1. non-crystalline In–Ga–Zn oxide with [In]:[Ga]:[Zn] = 5:1:3, Ga atom (bonded to 4 O; 3.62 Å from the defect) at an O vacancy (charge 0; the missing O was bonded to 3 In and 1 Zn; nearest metals Zn at 1.7 Å, In at 2.0 Å, In at 2.2 Å, In at 2.8 Å and Zn at 3.0 Å): LAK on r2SCAN geometries (remark: such values missed their lab check; a learned potential made the glass; it may ionize in a larger cell) NQCC C_Q for Ga-71 -20.8 MHz
2. freestanding (010)-oriented HfO2 thin film 6 cation layers thick, cut from the ferroelectric orthorhombic Pca2_1 phase, c-polar, clean 2×1 slab cell, 1 Ti substituting Hf per 53 Å² cell, dopants mid-film: r2SCAN+rVV10 (remark: not checked against measurements) solution energy relative to rutile TiO2 and monoclinic HfO2 0.118 eV per Ti
3. amorphous ternary oxide containing indium and gallium in a mole ratio of 1 to 5, Ga atom (bonded to 4 O; 3.23 Å from the defect) at an O vacancy holding one H (charge -1; as H on metal; the missing O was bonded to 1 In and 2 Ga; nearest metals Ga at 1.4 Å, Ga at 1.6 Å, In at 2.4 Å, Ga at 2.9 Å and Ga at 3.4 Å): r2SCAN (remark: such values missed their lab check; a learned potential made the glass; metals trap two of the electrons, and in HSE06 such forms are almost never as stable as charge +1) NQCC C_Q for Ga-71 -13.9 MHz, η (EFG) 0.58
4. ordered AlSb0.125As0.875 (F-43m), C dopant on an As site, site 24g of an ordered alloy, 4 Al neighbours, ⟨d⟩ = 2.47 Å: HSE06 dNN(C–Al) at q = -1 2.02 Å, carbon displacement from the lattice site in the -1 charge state 0.01 Å
5. beta-silicon nitride (P63/m), pair made of a Mg dopant on a Si site and a P dopant on a Si site, charge +1, spin 1, about C1 symmetry, nucleus: P with 4 N at 1.57 to 1.69 Å, part of the defect, 3.58 Å from the atom with the most spin: DD-PBE0 on HSE06 geometries (remark: the isotropic part lacks core polarization) isotropic component of the phosphorus-31 hyperfine tensor -2.67 MHz, ³¹P anisotropic hyperfine coupling constant b (A∥ = a + 2b) 0.47 MHz
6. gaseous Fe(iPr-amd), name: (N,N'-diisopropylacetamidinato)iron: binary-encounter-Bethe (BEB) theory on G0W0 levels//ωB97X-D3(BJ) (remark: not checked against measurements; a ground state's spin is unsure) Maxwellian electron-impact ionization rate coefficient at Te = 2 eV 1.9e-15 m³/s, Maxwellian electron-impact ionization rate coefficient at Te = 3 eV 9.6e-15 m³/s, Maxwellian electron-impact ionization rate coefficient at Te = 5 eV 4.8e-14 m³/s, Maxwellian electron-impact ionization rate coefficient at Te = 10 eV 2.2e-13 m³/s
7. polar o-ZrO2 co-doped on the cation sublattice with Si (3.12%) and Ce (3.12%), zero external stress, random alloy modelled by one Zr30SiCeO64 SQS: LDA (remark: not checked against measurements; uncertain, as one strain is very soft) bulk modulus (Voigt–Reuss–Hill average) 216 GPa, polycrystalline shear modulus in the Hill approximation 100 GPa
8. CH3OH* on Ir(211) with C5H5 preadsorbed at 1.6 nm⁻², in-plane cell area 1.82 nm²: rev-vdW-DF2 total net Bader charge summed over the adsorbate atoms 0.05 e, adsorption-induced work function change -0.19 eV, wavenumber of the stiffest harmonic adsorbate mode 3296 cm⁻¹
9. pristine (001) facet of m-HfO2, surface Hf atom (bonded to 5 O, and to O of the adsorbate; 0.8 Å below the adsorbate-free surface's top heavy atom) beside adsorbed atomic O, θ = 0.95 nm⁻²: HSE06 ΔSCF on r2SCAN+rVV10 geometries (remark: its lab check passed, but had no case like this; the surface is metastable, as it has a lower form; less sure for a transition metal in a compound) Hf 4f7/2 CLS relative to the substrate component 0.15 eV
10. polar o-HfO2 co-doped on the cation sublattice with Al (12.5%) and W (6.25%), zero external stress, single Hf26Al4W2O64 SQS cell, concerted ferroelectric switching via tetragonal geometry: HSE06 on r2SCAN+rVV10 geometries (remark: the tetragonal structure is distorted) computed E_gap (at the transition state) 4.03 eV
11. ordered Hf0.5Zr0.5O2 (Pc), pair made of a Ga dopant on a Hf site and a W dopant on a Hf site, polar orthorhombic phase, Hf and Zr in alternate (001) planes, charge -1, spin 1, about C1 symmetry, nucleus: Zr with 7 O at 2.08 to 2.29 Å, 3.38 Å from the atom with the most spin: HSE06 (remark: hardly checked against measurements for such a metal; the isotropic part lacks core polarization) b(⁹¹Zr) (axial hf coupling, A∥ = a + 2b) -0.53 MHz
12. non-crystalline In–Ga–Zn oxide with [In]:[Ga]:[Zn] = 4:2:3, O atom (bonded to 2 In and 2 Zn; 2.78 Å from the defect) at an O vacancy holding one H (charge -1; as H on metal; the missing O was bonded to 1 In, 1 Ga and 2 Zn; nearest metals Zn at 1.6 Å, Ga at 1.7 Å, Zn at 2.0 Å, In at 2.6 Å and Zn at 3.2 Å): LAK on r2SCAN geometries (remark: such values missed their lab check; a learned potential made the glass; it may ionize in a larger cell; metals trap two of the electrons, and in HSE06 such forms are almost never as stable as charge +1) nuclear quadrupole coupling constant C_Q of ¹⁷O -3.18 MHz
13. Zn0.67Mg0.33O in the flat-layer P6_3/mmc-type hexagonal structure (planarity imposed), cation sites 4.17% occupied by Ga and 2.08% vacant for charge neutrality, zero external stress, random alloy modelled by one Zn29Mg16Ga2O48 SQS: r2SCAN+rVV10 effective coordination number of Zn 4.6, mean Zn bond length 2.035 Å, effective coordination number of Mg 4.7, mean Mg bond length 2.023 Å, effective coordination number of Ga 4.4, mean Ga bond length 1.920 Å
14. bare TiSi2 (001) substrate (C54 phase), C atom (in C9H17N2Zr; bonded to H, 2 C and Zr; one of 5 alike) of reacted ZrCp(NMe2)3 (split into C9H17N2Zr (on Si and Ti) and C2H6N (on Ti)), θ = 0.64 nm⁻²: r2SCAN ΔSCF on r2SCAN+rVV10 geometries (remark: not checked against measurements; the thin slab distorts; the surface is metastable, as it has a lower form; other products may be lower) initial-state part of the C 1s shift (relative to C bonded to H, 2 C and Zr in gaseous ZrCp(NMe2)3, after adding the adsorbate-free surface's work function) 0.55 eV
15. elementary step AlCl3* → AlCl2* + Cl* on RhAl(110) (Al/Rh termination, CH2CHCH2 precoverage 3.0 nm⁻²), in-plane cell area 1.01 nm²: RPBE//rev-vdW-DF2 barrier height from the adsorbed reactant to the transition state 0.90 eV, transition-state level on the energy profile, with the gas-phase reactant as zero 0.08 eV
16. trimolybdenum silicide (Mo3Si) (Pm-3n), Y dopant on a Si site, Δμi ≤ 0 and vacancy E_f ≥ 0 as the only bounds on the rich limits, no limits from other compounds: optB86b-vdW on r2SCAN geometries (remark: not checked against measurements) dissolution energy of Y from bulk Y (Mo-rich) 2.88 eV, dissolution energy of Y from bulk Y (Si-rich) 4.10 eV
17. short-circuited Mo(110)/Hf0.5Zr0.5O2(001)/Mo(110) capacitor with a polar Pca2_1 film, 8 cation planes, ordered alloy, bcc Mo strained to fit, abrupt single-domain slab, polarization taken from cubic fluorite, bottom to top, O interstitial sitting between cation planes 3 and 4 from the bottom, one per 79 Å², neutral cell: PBEsol on r2SCAN+rVV10 geometries (remark: not checked against measurements) oxygen insertion energy referenced to O2 at 0 K, uncorrected 1.29 eV
18. aqueous cleavage of the Ge-O bond of Ge(GeH3)2(OH)-OGeH3 (a cluster model of germanium's native oxide) by F⁻, 3 extra explicit H2O, [etchant] = 1 M, associative pathway: r2SCAN-D4/SMD//B3LYP-D4 (remark: this method missed its lab check; the change with temperature is unreliable) log10 of the per-bond transition state theory rate in s⁻¹ at 80 °C in 1 M etchant 1.4
19. silicon dangling bond back-bonded to three oxygen atoms near the interface of SiO2 with Si(001), 3.1 Å into the amorphous SiO2 from interface 1, total charge 0, reaction: Si-F + H2O → Si-OH + HF: HSE06 (remark: one path at one site in one model; not checked against measurements) activation energy of the forward reaction 1.48 eV, activation energy of the reverse reaction 1.09 eV, reaction energy ΔEr (EFS − EIS) 0.39 eV
20. ZnTe (F-43m) with Sb on 3.12% of the Te sites (5.6×10²⁰ cm⁻³), periodic array of neutral dopants, at the undoped r2SCAN+rVV10 lattice, no spin-orbit coupling: LAK on r2SCAN geometries (remark: not checked against measurements) Fermi level position below the VBM in a rigid-band model of the undoped host with the same number of holes 0.161 eV, DOS(EF) of the pristine host under equivalent rigid-band hole doping 5.2e+21 per eV per cm³
21. gaseous butanal, O atom (bonded to C), isolated-molecule calculation: all-electron r2SCAN ΔSCF on r2SCAN+rVV10 geometries oxygen 1s core-electron binding energy shift (ΔCEBE) from O bonded to 2 H in gaseous H2O -1.70 eV
22. zirconium (Zr) (P63/mmc), Na dissolved: RPBE on r2SCAN geometries (remark: the same calculation in r2SCAN missed its lab check on differences between solutes) activation energy for vacancy-mediated diffusion at equilibrium, referenced to the most stable site 2.58 eV
23. MgO (Fm-3m), Ga on Mg's site next to Sc on Mg's site, in its lowest form at each charge: HSE06 (remark: the supercell may bias an open shell's anisotropy; not checked against measurements) lowest principal value of the force dipole tensor at defect charge q = -1, Fermi level at the top of the valence band (positive when it dilates the crystal) 15.3 eV, elastic dipole P_mid (intermediate eigenvalue, positive for outward expansion of the crystal), charge -1, EF = VBM 21.7 eV, highest principal component of the elastic dipole tensor, P_max (charge state -1, Fermi level at the valence band maximum, positive for expansion of the host) 23.1 eV
24. wurtzite GaN with In on 16.7% of the cation sites, (0001) film at -2% biaxial strain, one quasi-random Ga40In8N48 cell, uniform polarization reversal through the layered hexagonal structure: LDA (remark: not checked against measurements) polarization reversal barrier 648.0 meV per formula unit, energy offset of the reversed-polarization state from the starting state, without dopant migration 0.2 meV per formula unit, spontaneous polarization Ps (half the switched charge along c) 140.1 μC cm⁻²
25. CH3F* dissociation to CH3* + F* at the (100) surface of rhodium: optB88-vdW//rev-vdW-DF2 (remark: the same calculation in rev-vdW-DF2 missed its lab check; a lower path, on which other bonds change too, may exist) barrier height from the adsorbed reactant to the transition state 1.33 eV, transition-state level on the energy profile, with the gas-phase reactant as zero 1.03 eV
26. gallium nitride (GaN), Au dopant on a Ga site, charge +1, spin 3/2, about C3v symmetry, nucleus: N with 3 Ga at 1.95 to 1.96 Å and 1 Au at 2.12 Å, 2.12 Å from the atom with the most spin, mean of 4 alike: r2SCAN on HSE06 geometries (remark: in a test radical the isotropic part was over 25% off the all-electron value) ¹⁴N Fermi contact hyperfine constant 12.5 MHz, dipolar hyperfine coupling T of ¹⁴N (A∥ = A_iso + 2T) 5.38 MHz
27. rutile tin dioxide (P42/mnm), Ag dopant on a Sn site, charge 0, spin 1/2, about C2h symmetry, nucleus: Sn with 6 O at 2.02 to 2.07 Å, 3.74 Å from the atom with the most spin, mean of 2 alike: r2SCAN on HSE06 geometries atomic spin population (Voronoi partitioning) 0.001 electrons
28. freestanding (010)-oriented ZrO2 thin film 6 cation layers thick, cut from the ferroelectric orthorhombic Pca2_1 phase, polar axis c, 2×1 cell, bare, 2 Y for Zr and 1 O vacancy per 54 Å² cell, dopants in the middle layers: r2SCAN on r2SCAN+rVV10 geometries (remark: not checked against measurements; the doped film is only metastable; includes a rearrangement of a face) energy of solution of cubic bixbyite Y2O3 with formation of monoclinic ZrO2 -0.190 eV per Y, magnitude of the doping-induced change in the vacuum-level step 0.12 eV
29. aqueous conversion of [Hf(C2H4NO2)(C2H5NO2)(OH)(H2O)3]²⁺ (pentagonal bipyramidal, singlet, ligand bound by 1 amine N and 2 carboxyl O, protonated at amine N) to [Hf(C2H5NO2)2(OH)2(H2O)2]²⁺ (pentagonal bipyramidal, singlet, ligand bound by 3 carboxyl O, protonated at amine N ×2), balanced by liquid water; ligand, in any protonation state: glycinate: r2SCAN-D4/SMD//B3LYP-D4 with no outer waters (remark: not checked against measurements) standard Gibbs energy change at 25 °C -7.6 kJ/mol
30. non-crystalline In–Ga–Zn oxide with [In]:[Ga]:[Zn] = 10:1:1, no defects, quench #6: LAK ΔSCF on r2SCAN geometries (remark: such values missed their lab check; a learned potential made the glass) shift in mean XPS binding energy difference (O 1s − In 3d), referenced to crystalline In2O3 -0.08 eV, shift in mean XPS binding energy difference (O 1s − Ga 2p), referenced to crystalline β-phase Ga2O3 -0.56 eV, shift in mean XPS binding energy difference (O 1s − Zn 2p), referenced to crystalline ZnO -0.47 eV
31. amorphous ternary oxide containing indium and zinc in a mole ratio of 1 to 5, O atom (bonded to 4 Zn; 2.85 Å from the defect) at an O vacancy holding two H (charge +2; as one H on metal and a hydroxyl; the missing O was bonded to 2 In and 2 Zn; nearest metals Zn at 1.9 Å, Zn at 1.9 Å, In at 2.6 Å, In at 2.9 Å and Zn at 3.3 Å): r2SCAN (remark: such values missed their lab check; a learned potential made the glass; the sign means little, as η is near 1) nuclear quadrupole coupling constant C_Q of ¹⁷O -2.50 MHz, η (EFG) 0.98
32. interstitial O atom in the vicinity of the a-HfO2/a-InGaZnO4 interface, 0.8 Å into the amorphous InGaZnO4 from interface 2, bonded to 1 Hf + 1 In + 1 O at charge +1, bonded to 1 Ga + 2 Hf at charge -2: HISS (remark: one site in one model; one charge is only metastable; the glass itself may hold the carrier; includes a wider rearrangement of the stack; the defect moves or rebonds away from this site; its depth differs with its charge; the same calculation in HSE06 missed its lab check) thermodynamic charge-state transition energy (0/-1) measured from the valence band top of amorphous InGaZnO4 4.17 eV